First-principles data

Calculations on a 2D form of Hf4ZrSe10 (C2/m, #12) (1-layer slab) with rVV10 yield a cleavage energy of 0.4 J/m². With MS-B86bl, we obtain for a H_i⁰ center in ZrIn6 (Fm-3m, #225) (28 atoms/cell) an average DOS within approximately ±0.4 eV of the Fermi level of 0.512 states/eV per atom. Calculations on a (010)-oriented surface of MgMnBi2S4Cl2 (C2/m, #12) (film 5.7 angstroms in thickness) with hybrid DFT (HSE06) (remark: not the ground state) yield a surface energy γ of 0.6 J/m². Calculations on K2NaGaH6 (Fm-3m, #225) with PET-OMAD-S (machine-learned potential) yield an E_form of -0.2 eV atom⁻¹. Calculations on the (001) surface of Ni2Al5 (C2/c) (9.9 Å film) with DFT-PBEsol yield an average nearest-neighbor distance ⟨d_NN⟩ of 2.393 Å, a film thickness measured between the outermost atomic centers of 8.604 Å and a closest atom–atom distance of 2.273 Å. Calculations on a V_Mn⁰ center in Ca2MnO4 (Cmce, #64) (supercell size: 28 atoms, reference: pure elements) with DFT-PBEsol (remark: not the ground state; doubtful: two programs disagree under PBEsol) yield a formation energy of 8.4 eV. With DFT (r2SCAN), we obtain for a Hf_Ti center in TiW7 (Im-3m, #229) (site fraction 1/4) a substitutional energy of 0.6 eV. With AM05, we obtain for Au substituting for Mg in wolframite-type MgWO4 (P2/c) (1 in 4) (remark: doubtful: it includes the strain energy of another functional's geometry) a substitutional energy of 7.6 eV. Calculations on a Ta_Nb center in Nb3Mo4 (R-3, #148) (8.33% Ta-doped) with hybrid DFT (HSE06) yield an average DOS within approximately ±0.4 eV of the Fermi level of 0.506 states/eV per atom. Calculations on K2MgSnTe4 (I-42m, #121) with SCAN yield a hole effective mass m_h* harmonically averaged over directions of 0.649 m_e. Calculations on a Hf_Sc center (10-fold site) in Sc2PdZn5 (P21/m, #11) (site fraction 1/8) with DFT-PBEsol yield an average DOS within approximately ±0.4 eV of the Fermi level of 0.452 states/eV per atom. Calculations on Mo substituting for Ti in C49 TiSi2 (Cmcm) (25% Mo) with hybrid DFT (HSE06) yield an average DOS within approximately ±0.4 eV of the Fermi level of 0.305 states/eV per atom. Calculations on Zn4Al (C2/m, #12) with DFT-PBEsol yield a volume of 15 Å³/atom. Calculations on ScBiSe3 (P21/m, #11) with DFT (r2SCAN) yield a lattice constant a of 6.759 Å, a cell length b of 4.000 Å, a lattice parameter c of 10.71 Å, a D_calc of 5.753 g/cc, an average nearest-neighbor distance ⟨d_NN⟩ of 2.732 Å and a β angle of the conventional unit cell of 102.0 degrees. Calculations on an Au_Pd⁰ center in PdAu (C2/m, #12) (gold-rich, 36 atoms/cell) with vdW-DF3-opt1 (remark: doubtful: it includes the strain energy of another functional's geometry) yield a formation energy of -0.2 eV. With HSE06+D3(BJ), we obtain for a Br_Se center (site 3 of 4) in In3GaSe4 (R3m, #160) (site fraction 1/16) a computed gap between the highest occupied and lowest unoccupied levels of 0.000 eV.